Computed values

Within r2SCAN, Hf4BiAsP2 in P-6m2 is found to have a 11 component of the elastic stiffness tensor in Voigt notation of 203 GPa, a 12 component of the elastic stiffness tensor in Voigt notation of 85.3 GPa, a 13 component of the elastic stiffness tensor in Voigt notation of 97.7 GPa, a 33 component of the elastic stiffness tensor in Voigt notation of 226 GPa and a 44 component of the elastic stiffness tensor in Voigt notation of 117 GPa. MoRhPt₆ in C2/m was studied in r2SCAN, where its 44 component of the elastic stiffness tensor in Voigt notation equals 142 GPa, its 55 component of the elastic stiffness tensor in Voigt notation equals 100 GPa, its 66 component of the elastic stiffness tensor in Voigt notation equals 151 GPa, its 15 component of the elastic stiffness tensor in Voigt notation equals -23.2 GPa, its 25 component of the elastic stiffness tensor in Voigt notation equals 1.4 GPa and its 35 component of the elastic stiffness tensor in Voigt notation equals 24.5 GPa. Within r2SCAN+U, BaCoTe2O8 in C2/m is found to have a 46 component of the elastic stiffness tensor in Voigt notation of -13.1 GPa. Within r2SCAN, BaCrTeO₆ in C2 is found to have a 44 component of the elastic stiffness tensor in Voigt notation of 32.8 GPa, a 55 component of the elastic stiffness tensor in Voigt notation of 36.6 GPa, a 66 component of the elastic stiffness tensor in Voigt notation of 38.7 GPa, a 15 component of the elastic stiffness tensor in Voigt notation of 17.8 GPa, a 25 component of the elastic stiffness tensor in Voigt notation of -17.3 GPa and a 35 component of the elastic stiffness tensor in Voigt notation of 2.0 GPa. Within r2SCAN, Li2CeP2 in P-3m1 is found to have a 11 component of the elastic stiffness tensor in Voigt notation of 117 GPa, a 12 component of the elastic stiffness tensor in Voigt notation of 29.5 GPa, a 13 component of the elastic stiffness tensor in Voigt notation of 34.0 GPa, a 33 component of the elastic stiffness tensor in Voigt notation of 92.3 GPa, a 44 component of the elastic stiffness tensor in Voigt notation of 34.7 GPa and a 14 component of the elastic stiffness tensor in Voigt notation of 2.5 GPa. V₁₂Rh₃Pt in Pmmm was studied in r2SCAN, where its 11 component of the elastic stiffness tensor in Voigt notation equals 439 GPa, its 12 component of the elastic stiffness tensor in Voigt notation equals 133 GPa, its 13 component of the elastic stiffness tensor in Voigt notation equals 132 GPa, its 22 component of the elastic stiffness tensor in Voigt notation equals 439 GPa, its 23 component of the elastic stiffness tensor in Voigt notation equals 132 GPa and its 33 component of the elastic stiffness tensor in Voigt notation equals 439 GPa. La2PdAl4Ge2 in I4/mmm was studied in r2SCAN, where its 11 component of the elastic stiffness tensor in Voigt notation equals 154 GPa, its 12 component of the elastic stiffness tensor in Voigt notation equals 49.4 GPa, its 13 component of the elastic stiffness tensor in Voigt notation equals 40.2 GPa, its 33 component of the elastic stiffness tensor in Voigt notation equals 180 GPa, its 44 component of the elastic stiffness tensor in Voigt notation equals 50.9 GPa and its 66 component of the elastic stiffness tensor in Voigt notation equals 55.3 GPa. silicon tetrachloride (SiCl₄) in P2₁/c was studied in r2SCAN+rVV10, where its 46 component of the elastic stiffness tensor in Voigt notation equals -0.5 GPa. Within r2SCAN, La₂MgSn₉ in P4/mmm is found to have a 11 component of the elastic stiffness tensor in Voigt notation of 71.7 GPa, a 12 component of the elastic stiffness tensor in Voigt notation of 49.6 GPa, a 13 component of the elastic stiffness tensor in Voigt notation of 48.7 GPa, a 33 component of the elastic stiffness tensor in Voigt notation of 67.6 GPa, a 44 component of the elastic stiffness tensor in Voigt notation of 13.8 GPa and a 66 component of the elastic stiffness tensor in Voigt notation of 28.5 GPa. Within r2SCAN+U, Mg2HfVO6 in P1 is found to have a 11 component of the elastic stiffness tensor in Voigt notation of 323 GPa, a 12 component of the elastic stiffness tensor in Voigt notation of 129 GPa, a 13 component of the elastic stiffness tensor in Voigt notation of 106 GPa, a 22 component of the elastic stiffness tensor in Voigt notation of 312 GPa, a 23 component of the elastic stiffness tensor in Voigt notation of 113 GPa and a 33 component of the elastic stiffness tensor in Voigt notation of 294 GPa. Within r2SCAN, CoBe12 in I4/mmm is found to have a 11 component of the elastic stiffness tensor in Voigt notation of 348 GPa, a 12 component of the elastic stiffness tensor in Voigt notation of 24.4 GPa, a 13 component of the elastic stiffness tensor in Voigt notation of 28.3 GPa, a 33 component of the elastic stiffness tensor in Voigt notation of 335 GPa, a 44 component of the elastic stiffness tensor in Voigt notation of 93.8 GPa and a 66 component of the elastic stiffness tensor in Voigt notation of 113 GPa. Within r2SCAN, α-Zr2O(PO4)2 in C2/m is found to have a 11 component of the elastic stiffness tensor in Voigt notation of 129 GPa, a 12 component of the elastic stiffness tensor in Voigt notation of 77.0 GPa, a 13 component of the elastic stiffness tensor in Voigt notation of 24.2 GPa, a 22 component of the elastic stiffness tensor in Voigt notation of 389 GPa, a 23 component of the elastic stiffness tensor in Voigt notation of 57.9 GPa and a 33 component of the elastic stiffness tensor in Voigt notation of 138 GPa. Within r2SCAN+rVV10, C₉H₁₀AgNO₂ in P2₁ is found to have a 11 component of the elastic stiffness tensor in Voigt notation of 88.3 GPa, a 12 component of the elastic stiffness tensor in Voigt notation of 13.5 GPa, a 13 component of the elastic stiffness tensor in Voigt notation of 8.7 GPa, a 22 component of the elastic stiffness tensor in Voigt notation of 21.0 GPa, a 23 component of the elastic stiffness tensor in Voigt notation of 14.2 GPa and a 33 component of the elastic stiffness tensor in Voigt notation of 18.5 GPa. Within r2SCAN, Ag₂Cr₂SnS₆ in C2/m is found to have a 46 component of the elastic stiffness tensor in Voigt notation of 2.5 GPa. C7H10B2O5 in P-1 was studied in r2SCAN+rVV10, where its 45 component of the elastic stiffness tensor in Voigt notation equals 6.0 GPa, its 46 component of the elastic stiffness tensor in Voigt notation equals 4.1 GPa and its 56 component of the elastic stiffness tensor in Voigt notation equals 5.5 GPa. Within r2SCAN, Ba₂(O₂)F₆ in P-1 is found to have a 45 component of the elastic stiffness tensor in Voigt notation of 1.1 GPa, a 46 component of the elastic stiffness tensor in Voigt notation of -1.1 GPa and a 56 component of the elastic stiffness tensor in Voigt notation of -2.5 GPa.